With HSE06+MBD-FI (on r²SCAN+rVV10's structures), we obtain for boehmite (AlO(OH)) [Cmc2_1] (scheme: MBD-FI, parts: layers) a HSE06+MBD-FI exfoliation energy of 55.3 meV Å⁻².

With DFT (r2SCAN), we obtain for Sr4SnSe2S3 (141) [Imm2] an E_surf of 0.5 J m⁻².

With DFT (r2SCAN), we obtain for SrAl2ThO6 [P4/nbm] an average volume per atom of 11 Å³ per atom.

Calculations on GdCrAs30Te16Se32 [Cm] with hybrid DFT (HSE06) yield a calculated energy band gap of 1.0 eV.

Calculations on P on S's site in K3Y3AgMg3CdAlSe5S7 [P1] with the study of a defect (r²SCAN+rVV10, against HSE06's band edges, with one trapped carrier's self-interaction removed) yield an E_f(defect) at E_F = (E_V + E_C)/2 for the most favorable chemical potentials of 1.62 eV.

With DFT (r2SCAN), we obtain for Hf4Ru7As6 (110) [Im-3m] an E_surf of 1.8 J m⁻².

Calculations on Y3Hf2N5 [R-3m] with DFT (r2SCAN) yield an elastic shear modulus of 155 GPa and an elastic modulus (E) of 375 GPa.

Calculations on Pt3Te [I4/mmm] with r²SCAN+D4 yield a formation enthalpy of -0.1 eV per atom.